Computed values

NiCuZnAl [#99] by DFT-PBEsol -> formation energy from the elements -0.3 eV per atom
CaOF [#12] by DFT-PBEsol -> electron effective mass m* 1.35 m_0